According to DFT (r2SCAN), CuNiSc4S8 (space group F-43m) has a bulk modulus K of 81 GPa. According to DFT (r2SCAN), Nb5WOs2 (space group P-4m2) has a bulk modulus K of 254 GPa. Experiment gives RbBr (Pm-3m) a bulk modulus of 14.8 GPa (CsCl structure, high-pressure phase, equation-of-state fit extrapolated to zero pressure, high-pressure X-ray diffraction). At the r2SCAN+rVV10 level, CsCl-type RbBr (space group Pm-3m) shows a bulk modulus K of 20 GPa. According to DFT (r2SCAN), Cs2Ba4Sc20Hf2Ge6N17 (space group I4/mmm) has a bulk modulus K of 54 GPa.